Computed values

tetragonal Zr2PdPtIn4 (P4/mmm) was studied in HSE06 (remark: doubtful: it includes the strain energy of another functional's geometry), where its energy of mixing from ZrPdIn2 and ZrPtIn2 in the P4/mmm structure equals -7.189 meV/atom.